Computed values

crystal	space group	system	theory	result
HgCdSeTe	P222$_1$, orthorhombic	-	DFT (PBEsol)	computed band gap 0.00 eV
MoCrB$_4$	P6/mmm, hexagonal	uniaxial strain ε = +2.25% along [1$\bar{1}$00]	DFT (PBE)	magnetic moment 0.00 μ_B/atom